Simulation summary

[MACE-MPA-0 (machine-learned potential)] TiNiGeSi in Pmn21, (100) surface, 3.8 Å film: surface energy γ = 1.2 J m⁻²